{"formula": "Cs₂BiCuBr₆", "sg": "Fm3̄m", "xc": "r²SCAN+rVV10", "conduction-band effective mass [m₀]": 0.29}
{"formula": "moschelite (HgI)", "sg": "I4/mmm", "xc": "r²SCAN+rVV10", "conduction-band effective mass [m₀]": 0.21}
{"formula": "TlC₃H₂Se", "sg": "P1̄", "xc": "r²SCAN", "conduction-band effective mass [m₀]": 0.68}
{"formula": "Ba₂ScPaS₆", "sg": "P2₁/c", "xc": "r²SCAN+rVV10", "conduction-band effective mass [m₀]": 20.00}
{"formula": "NaTlIn₂Cl₄", "sg": "P2/m", "xc": "r²SCAN+rVV10", "conduction-band effective mass [m₀]": 0.52}
{"formula": "Cs4PoO4", "sg": "P-1", "xc": "r²SCAN+rVV10", "conduction-band effective mass [m₀]": 4.00}
{"formula": "Cs₃K₃CaBr₈", "sg": "R3̄m", "xc": "r²SCAN+rVV10", "conduction-band effective mass [m₀]": 0.44}
{"formula": "AgNiSbS3", "sg": "P212121", "xc": "r²SCAN", "conduction-band effective mass [m₀]": 1.30}
{"formula": "Sr₂Cu₂CoO₂S₂", "sg": "I4/mmm", "xc": "r²SCAN", "conduction-band effective mass [m₀]": 1.30}
{"formula": "Yb₂ScNbO₆", "sg": "Fm3̄m", "xc": "r²SCAN", "conduction-band effective mass [m₀]": 0.60}
{"formula": "half-Heusler HfNiSi", "xc": "r²SCAN", "conduction-band effective mass [m₀]": 0.66}
{"formula": "Sr₂FeWO₆", "sg": "P1̄", "xc": "r²SCAN+U", "conduction-band effective mass [m₀]": 2.10}
{"formula": "Rb₂HPO₄·2H₂O", "sg": "P2₁/c", "xc": "r²SCAN", "conduction-band effective mass [m₀]": 0.49}
{"formula": "C17H15N3O3", "sg": "Cc", "xc": "r²SCAN+rVV10", "conduction-band effective mass [m₀]": 6.40}
{"formula": "ZnRuSbO6", "sg": "P42nm", "xc": "r²SCAN", "conduction-band effective mass [m₀]": 2.30}
{"formula": "LiMg2AtO6", "sg": "R3", "xc": "r²SCAN", "conduction-band effective mass [m₀]": 0.70}
{"formula": "C₁₆H₈N₆", "sg": "P2₁/c", "xc": "r²SCAN+rVV10", "conduction-band effective mass [m₀]": 5.40}
{"formula": "LaGdV2O8", "sg": "I-4m2", "xc": "r²SCAN", "conduction-band effective mass [m₀]": 1.20}
{"formula": "LiBi(CO3)2", "sg": "R-3", "xc": "r²SCAN", "conduction-band effective mass [m₀]": 1.60}
{"formula": "SrZrV₂O₈", "sg": "P3̄m1", "xc": "r²SCAN", "conduction-band effective mass [m₀]": 1.40}
{"formula": "NaHF2", "sg": "Pnnm", "xc": "r²SCAN", "conduction-band effective mass [m₀]": 0.60}
{"formula": "cubic NaNbO₃", "xc": "r²SCAN", "conduction-band effective mass [m₀]": 0.45}
{"formula": "CsAgTc₂O₈", "sg": "C2/m", "xc": "r²SCAN", "conduction-band effective mass [m₀]": 4.70}
{"formula": "Tl₃MnCl₆", "sg": "P1̄", "xc": "r²SCAN+U+rVV10", "conduction-band effective mass [m₀]": 1.10}
{"formula": "YWN₃", "sg": "Pm", "xc": "r²SCAN", "conduction-band effective mass [m₀]": 0.42}
{"formula": "CrPaSiO₆", "sg": "P3̄1c", "xc": "r²SCAN+U", "conduction-band effective mass [m₀]": 4.50}
{"formula": "InNbO₄", "sg": "Cmmm", "xc": "r²SCAN", "conduction-band effective mass [m₀]": 0.80}
{"formula": "CoMnAlO₄", "sg": "P4₁22", "xc": "r²SCAN+U", "conduction-band effective mass [m₀]": 2.20}
{"formula": "C₄H₄O₅N", "sg": "P1̄", "xc": "r²SCAN+rVV10", "conduction-band effective mass [m₀]": 13.00}
{"formula": "AgCuCr₂O₄", "sg": "P6̄m2", "xc": "r²SCAN+U", "conduction-band effective mass [m₀]": 3.00}
{"formula": "LuCuS₂", "sg": "P3m1", "xc": "r²SCAN", "conduction-band effective mass [m₀]": 0.75}
{"formula": "ordered Hg₀.₅Zn₀.₅I", "sg": "Cmme", "xc": "r²SCAN+rVV10", "conduction-band effective mass [m₀]": 0.37}